Simulation summary

hexagonal WO3 [P6/mmm] (biaxially strained by -1% in the (11-20) plane) was studied in MS-PBEl (remark: doubtful), where its hole mass (harmonic mean over directions) equals 1.825 m_e.
XeBr2 [I4/mmm] was studied in r2SCAN+D4 (remark: doubtful), where its hole mass (harmonic mean over directions) equals 3.566 m_e.
Within mTASK, CdPb4S4Se [R3m] (uniaxial strain ε = +2.25% along [11-20]) is found to have a hole mass (harmonic mean over directions) of 0.273 m_e.
GeHfO4 [Amm2] was studied in r2SCAN meta-GGA (remark: doubtful), where its hole mass (harmonic mean over directions) equals 3.319 m_e.